Calculated properties

N12-SX run on Cs2LuAgF6 (Fm-3m), (110) surface plane, 12.9 Å thick layer finished: conduction band minimum below the vacuum level = 2.68 eV
DFT-PBEsol run on PtNi3 (I4/mmm), (100) surface plane, 3.6 Å thick layer finished: surface energy = 2.50 J m⁻²
DFT-r2SCAN run on Ru4FeAl5 (P4/mmm), (110) surface plane, 6.3 Å thick layer finished: magnetization M = 0.35 μB/atom
WC run on ScTi3 (P63/mmc) finished: mean density of states in a window of roughly ±0.4 eV centred on E_F = 1.293 states/eV per atom
DFT-r2SCAN run on CaTi2O4-type MgAl2O4, substitutional Na on the Al site, dopant: Na, 12.5% finished: cell parameter a = 2.811 Å, length of lattice vector b = 9.367 Å, lattice parameter c = 9.451 Å, ⟨d_NN⟩ (dopant site, 6-fold coordination) = 2.172 Å, per-atom volume change ΔV/V_0 = 4.287 %
DFT-r2SCAN run on GaSF, two-dimensional crystal (remark: doubtful) finished: conduction band minimum below the vacuum level = 3.31 eV
DFT-r2SCAN run on Mg7YZn5 (C2), substitutional Cd on the Zn site (12-fold site), 1 out of 10 finished: mean density of states in a window of roughly ±0.4 eV centred on E_F = 0.303 states/eV per atom
r²SCAN-L run on Sc3SbSe2 (C2/c), substitutional S on the Se site (site 1 of 2), 1 out of 12 finished: mean density of states in a window of roughly ±0.4 eV centred on E_F = 0.551 states/eV per atom
HISS run on Zr2VTe6, neutral Te vacancy (next to 1 V and 2 Zr) in a sheet, 27-atom supercell (remark: doubtful: this k-mesh is coarse for a metal) finished: work function Φ = 5.13 eV
DFT-PBEsol run on Ag2CuSbSe4 (I-42m), (100) surface plane, 8.6 Å thick layer finished: mean density of states in a window of roughly ±0.2 eV centred on E_F = 0.561 states/eV per atom
r²SCAN+D3(BJ)-ATM run on GaAlAsSb (Pmm2), (100) surface, 10.5 Å film finished: conduction band minimum below the vacuum level = 4.23 eV
DFT-PBEsol run on LaAuSn (P63mc) finished: mean density of states in a window of roughly ±0.2 eV centred on E_F = 0.220 states/eV per atom
SevenNet-l3i5 (machine-learned potential) run on Ge3Si (P3), neutral Si vacancy (site 3 of 3), supercell size: 72 atoms, chemical potential limit: Ge-rich finished: defect formation enthalpy ΔH_f = 1.43 eV
DFT-PBEsol run on Nb3Mo3SnGe (R3), In substituting for Sn, 1 in 4 finished: substitution energy E_sub = 0.75 eV
DFT-r2SCAN run on Pb2Ti3O8 (C2/m), (110) surface plane, 10.6 Å thick layer finished: ionization energy = 5.71 eV
DFT-r2SCAN run on MgZn3Te4 (Amm2), substitutional Ag on the Zn site (site 2 of 2), 1 out of 12 finished: substitution energy E_sub = 1.46 eV
PET-OMat-S (machine-learned potential) run on Cs2AsBr5 (I4mm), neutral Br vacancy (site 2 of 2), 32-atom supercell, elemental reference states finished: defect formation enthalpy ΔH_f = 1.69 eV
DFT-HSE06 run on Pd4BiAs3 (Imm2), (010) surface plane, 6.0 Å thick layer finished: mean density of states in a window of roughly ±0.2 eV centred on E_F = 0.522 states/eV per atom
DFT (LDA) run on Ba4CaTe5, (11-20) thin film, thickness ≈ 10 Å, indexed as {110} in the underlying cubic cell, Pb substituted for the outermost Ba finished: calculated band-gap energy = 0.76 eV
WC run on Rb2CaH4 (I4/mmm) finished: calculated band-gap energy = 3.18 eV
DFT-r2SCAN run on MoSn5 (I4/mcm), neutral Sn on the Mo site, supercell size: 24 atoms, chemical potential limit: Mo-rich finished: defect formation enthalpy ΔH_f = 2.83 eV
r²SCAN-L run on MgRh6Si4 (P-6m2), substitutional Ge on the Si site (9-fold site), 1 out of 12 (remark: doubtful: it includes the strain energy of another functional's geometry) finished: substitution energy E_sub = 0.86 eV
SG4 run on Zn15In (P-6m2), substitutional Au on the Zn site (site 3 of 5), 1 out of 45 finished: mean density of states in a window of roughly ±0.4 eV centred on E_F = 0.217 states/eV per atom
DFT-HSE06 run on In2Al3P2As3 (Imm2), (100) surface plane, 6.1 Å thick layer finished: mean nearest-neighbor separation = 2.448 Å, film thickness (nucleus to nucleus) = 4.825 Å, separation of the closest pair of atoms = 2.352 Å
r²SCAN+SOC run on CaMgYZn (P4mm), (110) surface plane, 12.6 Å thick layer finished: calculated band-gap energy = 0.00 eV
TASK run on Y5P4S (I4/m) finished: mean density of states in a window of roughly ±0.2 eV centred on E_F = 0.163 states/eV per atom
DFT-HSE06 run on GdLa2O3 (P-3m1), (10-10) surface, 9.2 Å film finished: mean density of states in a window of roughly ±0.2 eV centred on E_F = 0.253 states/eV per atom, spin polarization near the Fermi level = 7.97 %
DFT-r2SCAN run on Mg3WPt12 (P4/mmm) finished: mean density of states in a window of roughly ±0.4 eV centred on E_F = 0.659 states/eV per atom
r²SCAN+SOC run on AgInBi (Immm), (100) surface, 4.2 Å film finished: work function Φ = 4.50 eV
DFT-r2SCAN run on full-Heusler HfNi2Sn (Fm-3m), substitutional Ta on the Hf site, 1 out of 8 finished: mean density of states in a window of roughly ±0.4 eV centred on E_F = 0.464 states/eV per atom
DFT-PBEsol run on Cs2PdH2 (I4/mmm) finished: K_0 = 15 GPa
DFT-PBEsol run on Ba2Mg3Al (R-3m), neutral Al vacancy, 24-atom cell, from the pure elements finished: defect formation enthalpy ΔH_f = 0.94 eV